Computed values

[ωB97X-D3(BJ)] the gas-phase protolysis Ir(CH2CHCHCH2)Cp + CH3OH → Ir(CH2CHCHCH2)(CH3O) + CpH: length of the reacting Ir–C bond in the first reactant = 2.19 Å, first-reactant Mayer bond order for the Ir–C bond that undergoes reaction = 2.16, Ir partial charge in the first reactant (Hirshfeld scheme) = 0.15 e, length of the hydrogen–oxygen bond that reacts in the second reactant = 0.96 Å, H-O Mayer BO (reacting bond, reactant 2) = 0.98
[ωB97X-D3(BJ)] gas-phase silylation Ir(EtCp)(CO)2 + SiH4 → Ir(SiH3)(CO)2 + EtCpH, EtCpH: 1-ethylcyclopentadiene: length of the reacting Ir–C bond in the first reactant = 2.23 Å, first-reactant Mayer bond order for the Ir–C bond that undergoes reaction = 1.79, Ir partial charge in the first reactant (Hirshfeld scheme) = 0.04 e, length of the hydrogen–silicon bond that reacts in the second reactant = 1.48 Å, H-Si Mayer BO (reacting bond, reactant 2) = 0.96